At the r2SCAN level, the (11-20) surface of BaTiH4 (space group R-3m) (5.2 Å film) shows an extent of the slab's atomic coordinates along the surface normal of 4.181 Å and a separation of the closest pair of atoms of 1.857 Å.

At the HISS level, HPN<sub>2</sub> (100) (space group P2<sub>1</sub>2<sub>1</sub>2<sub>1</sub>) (7.0 Å thick film) shows a VBM depth below vacuum of 6.84 eV.

According to MS1, FeNaGe<sub>2</sub>O<sub>6</sub> pyroxene (001) (10.5 Å thick film) (remark: not the ground state) has a net spin moment of 0.50 μB per atom.

According to r2SCAN, neutral Ni<sub>Pt</sub> in NiPdPtCr (space group F222) (32-site supercell, all Δμ = 0 relative to the elemental phases) (remark: doubtful: it includes the strain energy of another functional's geometry) has a defect formation enthalpy ΔH<sub>f</sub> of 0.69 eV.

According to LDA, Ca<sub>2</sub>NF (001) (space group Fd-3m) (12.3 Å thick film) has a VBM depth below vacuum of 3.26 eV.

At the LDA level, neutral Se<sub>Ag</sub> in Au<sub>2</sub>AgCsSe<sub>2</sub> (space group C2/m) (36 atoms/cell) (remark: doubtful) shows a total magnetization of the cell of 0.496 μB and a max. atomic spin moment m<sub>s</sub> of 0.196 μB.

According to HSE06, ordered BaAs<sub>2.5</sub>P<sub>0.5</sub> (space group Cm) has a mean P–neighbor distance (2 nearest neighbors) of 2.308 Å and a mean As–neighbor distance (2 nearest neighbors) of 2.394 Å.

At the r2SCAN level, Cu<sub>2</sub>Pt<sub>3</sub>Mo (101) (space group P4/mmm) (8.0 Å thick film) shows an average nearest-neighbour interatomic distance of 2.559 Å, an extent of the slab's atomic coordinates along the surface normal of 7.116 Å and a separation of the closest pair of atoms of 2.379 Å.